Simulation summary

Within PBEsol, α-PbSnF4 in P4/nmm is found to have a theoretical density of 6.92 g/cm³ and an energy above the convex hull of competing phases of 17 meV atom⁻¹. In the lab, PbSnF4 (P4/nmm) shows a density of 6.57 g/cm³ (tetragonal, X-ray density).

Within r2SCAN, CsTa₁₄Nb₄W₄As₄ in P4/mmm is found to have a theoretical density of 12.57 g/cm³, an energy above the convex hull of competing phases of 32 meV atom⁻¹, a cohesive energy of 6.98 eV per atom and a density of states at the Fermi level of 0.69 per eV per atom.

Zn₂InAlAs₂S₂ in P2₁ was studied in r2SCAN, where its theoretical density equals 4.49 g/cm³, its energy above the convex hull of competing phases equals 42 meV atom⁻¹ and its cohesive energy equals 3.28 eV per atom.

ZrMn₃SnB in P6/mmm was studied in r2SCAN, where its theoretical density equals 7.29 g/cm³, its energy above the convex hull of competing phases equals 215 meV atom⁻¹, its cohesive energy equals 4.30 eV per atom and its density of states at the Fermi level equals 0.49 per eV per atom.

Tl₂HgSiS₄ in I4̄2m was studied in r2SCAN, where its theoretical density equals 6.36 g/cm³, its energy above the convex hull of competing phases equals 34 meV atom⁻¹ and its cohesive energy equals 3.18 eV per atom.

Within rev-vdW-DF2, Zn₇Sb₁₆TeF₆₄ in C2/m is found to have a theoretical density of 4.66 g/cm³ and an energy above the convex hull of competing phases of 48 meV atom⁻¹.

K₂PbSnBr₂Cl₄ in P2₁/m was studied in r2SCAN+rVV10, where its theoretical density equals 4.04 g/cm³, its energy above the convex hull of competing phases equals 12 meV atom⁻¹ and its cohesive energy equals 3.27 eV per atom.

Zr₅ZnPb₃ in P6₃/mcm was studied in r2SCAN, where its theoretical density equals 9.57 g/cm³, its energy above the convex hull of competing phases equals -62 meV atom⁻¹, its cohesive energy equals 4.70 eV per atom and its density of states at the Fermi level equals 0.63 per eV per atom.

filled skutterudite TbFe₄P₁₂ was studied in r2SCAN, where its theoretical density equals 5.36 g/cm³, its energy above the convex hull of competing phases equals 24 meV atom⁻¹ and its density of states at the Fermi level equals 0.37 per eV per atom.

Cu₇Al₂O₁₀ in P1̄ was studied in r2SCAN+U+rVV10, where its theoretical density equals 5.71 g/cm³ and its energy above the convex hull of competing phases equals 49 meV atom⁻¹.

Na₂PdSnSe₄ in I4/mcm was studied in r2SCAN, where its theoretical density equals 4.97 g/cm³, its energy above the convex hull of competing phases equals 33 meV atom⁻¹ and its cohesive energy equals 3.22 eV per atom.

Ni8Pt19Ag8Be in P-3m1 was studied in r2SCAN, where its theoretical density equals 15.85 g/cm³, its energy above the convex hull of competing phases equals 55 meV atom⁻¹, its cohesive energy equals 4.87 eV per atom and its density of states at the Fermi level equals 0.61 per eV per atom.

Within r2SCAN+rVV10, tetragonal CsAuI3 perovskite in I4/mmm is found to have a theoretical density of 5.83 g/cm³, an energy above the convex hull of competing phases of -48 meV atom⁻¹ and a cohesive energy of 2.61 eV per atom.

Within r2SCAN, Fe₂Au in I4/mmm is found to have a theoretical density of 12.38 g/cm³, an energy above the convex hull of competing phases of 14 meV atom⁻¹, a cohesive energy of 4.24 eV per atom and a density of states at the Fermi level of 0.42 per eV per atom.

Within r2SCAN, theta-TaN in P-6m2 is found to have a theoretical density of 15.03 g/cm³, an energy above the convex hull of competing phases of 22 meV atom⁻¹, a cohesive energy of 7.71 eV per atom and a density of states at the Fermi level of 0.03 per eV per atom. As measured, TaN (hexagonal, P-62m) has a cohesive energy of 7.8 eV per atom (atomization enthalpy at 298 K, thermochemical cycle). As measured, TaN (ε, hexagonal, P-62m) has a density of 14.3 g/cm³.

PdIn₁₄Ge₆S₂₈ in P1 was studied in r2SCANh, where its theoretical density equals 4.42 g/cm³ and its energy above the convex hull of competing phases equals 99 meV atom⁻¹.